Calculated properties

- tetragonal AgCuHfTi (P4mm, tetragonal): MS2 electronic density of states near the Fermi level (within about 0.2 eV) 0.577 states/eV per atom, mean magnitude of the group velocity on the Fermi surface 3.970 10⁵ m/s